Relaxed structures from a DFT study of Ga2O3 (R-3c); corundum-type structure, in tension along [0001]

They can include metastable forms, forms that only their symmetry keeps from distorting, and reference structures, such as a clean host or a free molecule. Many lattices were held, and may come from another functional.

The crystal (Ga2O3), relaxed in r2SCAN with its tensile strain held at 1% and its other strains free:
{"group": "R-3c", "cell": {"a": 4.984, "c": 13.596}, "sites": [["Ga", "12c", 0, 0, 0.145], ["O", "18e", 0, 0.3036, 0.75]]}

The crystal (Ga2O3), relaxed in r2SCAN with its tensile strain held at 2.5% and its other strains free:
{"group": "R-3c", "cell": {"a": 4.967, "c": 13.797}, "sites": [["Ga", "12c", 0, 0, 0.1457], ["O", "18e", 0, 0.3039, 0.75]]}

The crystal (Ga2O3), relaxed in r2SCAN with its tensile strain held at 5% and its other strains free:
{"group": "R-3c", "cell": {"a": 4.941, "c": 14.134}, "sites": [["Ga", "12c", 0, 0, 0.1466], ["O", "18e", 0, 0.3045, 0.75]]}

The crystal (Ga2O3), relaxed in r2SCAN with its tensile strain held at 7.5% and its other strains free:
{"group": "R-3c", "cell": {"a": 4.918, "c": 14.47}, "sites": [["Ga", "12c", 0, 0, 0.1473], ["O", "18e", 0, 0.3051, 0.25]]}

The crystal (Ga2O3), relaxed in r2SCAN with its tensile strain held at 10% and its other strains free:
{"group": "R-3c", "cell": {"a": 4.898, "c": 14.807}, "sites": [["Ga", "12c", 0, 0, 0.1477], ["O", "18e", 0, 0.3057, 0.25]]}

The crystal (Ga2O3), relaxed in r2SCAN with its tensile strain held at 12.5% and its other strains free:
{"group": "R-3c", "cell": {"a": 4.88, "c": 15.144}, "sites": [["Ga", "12c", 0, 0, 0.148], ["O", "18e", 0, 0.3064, 0.25]]}

The crystal (Ga2O3), relaxed in r2SCAN with its tensile strain held at 15% and its other strains free:
{"group": "R-3c", "cell": {"a": 4.867, "c": 15.48}, "sites": [["Ga", "12c", 0, 0, 0.1477], ["O", "18e", 0, 0.307, 0.25]]}

The crystal (Ga2O3), relaxed in r2SCAN with its tensile strain held at 17.5% and its other strains free:
{"group": "R-3c", "cell": {"a": 4.855, "c": 15.817}, "sites": [["Ga", "12c", 0, 0, 0.1467], ["O", "18e", 0, 0.3075, 0.25]]}

The crystal (Ga2O3), relaxed in r2SCAN with its tensile strain held at 22.5% and its other strains free:
{"group": "R-3c", "cell": {"a": 4.892, "c": 16.49}, "sites": [["Ga", "12c", 0, 0, 0.1362], ["O", "18e", 0, 0.3095, 0.75]]}

The crystal (Ga2O3), relaxed in r2SCAN with its tensile strain held at 21.25% and its other strains free:
{"group": "R-3c", "cell": {"a": 4.866, "c": 16.321}, "sites": [["Ga", "12c", 0, 0, 0.1409], ["O", "18e", 0, 0.3089, 0.75]]}

The crystal (Ga2O3), relaxed in r2SCAN with its tensile strain held at 20% and its other strains free:
{"group": "R-3c", "cell": {"a": 4.864, "c": 16.153}, "sites": [["Ga", "12c", 0, 0, 0.1426], ["O", "18e", 0, 0.3085, 0.25]]}

The crystal (Ga2O3), relaxed in PBEsol with its tensile strain held at 1% and its other strains free:
{"group": "R-3c", "cell": {"a": 4.996, "c": 13.595}, "sites": [["Ga", "12c", 0, 0, 0.1447], ["O", "18e", 0, 0.3028, 0.25]]}

The crystal (Ga2O3), relaxed in PBEsol with its tensile strain held at 2.5% and its other strains free:
{"group": "R-3c", "cell": {"a": 4.979, "c": 13.797}, "sites": [["Ga", "12c", 0, 0, 0.1454], ["O", "18e", 0, 0.3031, 0.75]]}

The crystal (Ga2O3), relaxed in PBEsol with its tensile strain held at 5% and its other strains free:
{"group": "R-3c", "cell": {"a": 4.953, "c": 14.134}, "sites": [["Ga", "12c", 0, 0, 0.1465], ["O", "18e", 0, 0.3037, 0.75]]}

The crystal (Ga2O3), relaxed in PBEsol with its tensile strain held at 7.5% and its other strains free:
{"group": "R-3c", "cell": {"a": 4.929, "c": 14.47}, "sites": [["Ga", "12c", 0, 0, 0.1472], ["O", "18e", 0, 0.3042, 0.25]]}

The crystal (Ga2O3), relaxed in PBEsol with its tensile strain held at 10% and its other strains free:
{"group": "R-3c", "cell": {"a": 4.908, "c": 14.807}, "sites": [["Ga", "12c", 0, 0, 0.1477], ["O", "18e", 0, 0.3049, 0.75]]}

The crystal (Ga2O3), relaxed in PBEsol with its tensile strain held at 12.5% and its other strains free:
{"group": "R-3c", "cell": {"a": 4.891, "c": 15.143}, "sites": [["Ga", "12c", 0, 0, 0.1479], ["O", "18e", 0, 0.3054, 0.75]]}

The crystal (Ga2O3), relaxed in PBEsol with its tensile strain held at 15% and its other strains free:
{"group": "R-3c", "cell": {"a": 4.876, "c": 15.48}, "sites": [["Ga", "12c", 0, 0, 0.1478], ["O", "18e", 0, 0.3059, 0.75]]}

The crystal (Ga2O3), relaxed in PBEsol with its tensile strain held at 17.5% and its other strains free:
{"group": "R-3c", "cell": {"a": 4.866, "c": 15.816}, "sites": [["Ga", "12c", 0, 0, 0.1467], ["O", "18e", 0, 0.3065, 0.25]]}

The crystal (Ga2O3), relaxed in PBEsol with its tensile strain held at 22.5% and its other strains free:
{"group": "R-3c", "cell": {"a": 4.883, "c": 16.49}, "sites": [["Ga", "12c", 0, 0, 0.1386], ["O", "18e", 0, 0.3076, 0.25]]}

The crystal (Ga2O3), relaxed in PBEsol with its tensile strain held at 20% and its other strains free:
{"group": "R-3c", "cell": {"a": 4.865, "c": 16.153}, "sites": [["Ga", "12c", 0, 0, 0.1439], ["O", "18e", 0, 0.3071, 0.25]]}

The crystal (Ga2O3), relaxed in PBEsol with its tensile strain held at 21.88% and its other strains free:
{"group": "R-3c", "cell": {"a": 4.873, "c": 16.406}, "sites": [["Ga", "12c", 0, 0, 0.1407], ["O", "18e", 0, 0.3075, 0.75]]}

The crystal (Ga2O3), relaxed in PBEsol with its tensile strain held at 21.25% and its other strains free:
{"group": "R-3c", "cell": {"a": 4.87, "c": 16.321}, "sites": [["Ga", "12c", 0, 0, 0.1419], ["O", "18e", 0, 0.3074, 0.75]]}

The crystal (Ga2O3), relaxed in PBEsol with its tensile strain held at 20.68% and its other strains free:
{"group": "R-3c", "cell": {"a": 4.867, "c": 16.245}, "sites": [["Ga", "12c", 0, 0, 0.1428], ["O", "18e", 0, 0.3074, 0.25]]}

The crystal (Ga2O3), relaxed in RPBE with its tensile strain held at 1% and its other strains free:
{"group": "R-3c", "cell": {"a": 5.091, "c": 13.899}, "sites": [["Ga", "12c", 0, 0, 0.1447], ["O", "18e", 0, 0.3034, 0.75]]}

The crystal (Ga2O3), relaxed in RPBE with its tensile strain held at 2.5% and its other strains free:
{"group": "R-3c", "cell": {"a": 5.076, "c": 14.105}, "sites": [["Ga", "12c", 0, 0, 0.1452], ["O", "18e", 0, 0.3037, 0.25]]}

The crystal (Ga2O3), relaxed in RPBE with its tensile strain held at 5% and its other strains free:
{"group": "R-3c", "cell": {"a": 5.052, "c": 14.449}, "sites": [["Ga", "12c", 0, 0, 0.146], ["O", "18e", 0, 0.3042, 0.25]]}

The crystal (Ga2O3), relaxed in RPBE with its tensile strain held at 7.5% and its other strains free:
{"group": "R-3c", "cell": {"a": 5.033, "c": 14.793}, "sites": [["Ga", "12c", 0, 0, 0.1465], ["O", "18e", 0, 0.3047, 0.75]]}

The crystal (Ga2O3), relaxed in RPBE with its tensile strain held at 10% and its other strains free:
{"group": "R-3c", "cell": {"a": 5.016, "c": 15.137}, "sites": [["Ga", "12c", 0, 0, 0.1467], ["O", "18e", 0, 0.3054, 0.25]]}

The crystal (Ga2O3), relaxed in RPBE with its tensile strain held at 12.5% and its other strains free:
{"group": "R-3c", "cell": {"a": 5.003, "c": 15.481}, "sites": [["Ga", "12c", 0, 0, 0.1463], ["O", "18e", 0, 0.3059, 0.75]]}

The crystal (Ga2O3), relaxed in RPBE with its tensile strain held at 15% and its other strains free:
{"group": "R-3c", "cell": {"a": 4.994, "c": 15.825}, "sites": [["Ga", "12c", 0, 0, 0.1449], ["O", "18e", 0, 0.3067, 0.75]]}

The crystal (Ga2O3), relaxed in RPBE with its tensile strain held at 20% and its other strains free:
{"group": "R-3c", "cell": {"a": 5.068, "c": 16.513}, "sites": [["Ga", "12c", 0, 0, 0.1303], ["O", "18e", 0, 0.3106, 0.25]]}

The crystal (Ga2O3), relaxed in RPBE with its tensile strain held at 18.75% and its other strains free:
{"group": "R-3c", "cell": {"a": 5.015, "c": 16.341}, "sites": [["Ga", "12c", 0, 0, 0.1376], ["O", "18e", 0, 0.3086, 0.25]]}

The crystal (Ga2O3), relaxed in RPBE with its tensile strain held at 18.12% and its other strains free:
{"group": "R-3c", "cell": {"a": 5.006, "c": 16.254}, "sites": [["Ga", "12c", 0, 0, 0.1397], ["O", "18e", 0, 0.3082, 0.75]]}

The crystal (Ga2O3), relaxed in RPBE with its tensile strain held at 17.5% and its other strains free:
{"group": "R-3c", "cell": {"a": 5.002, "c": 16.169}, "sites": [["Ga", "12c", 0, 0, 0.1408], ["O", "18e", 0, 0.3079, 0.25]]}

The crystal (Ga2O3), relaxed in RPBE with its tensile strain held at 16.78% and its other strains free:
{"group": "R-3c", "cell": {"a": 4.997, "c": 16.07}, "sites": [["Ga", "12c", 0, 0, 0.1422], ["O", "18e", 0, 0.3075, 0.75]]}
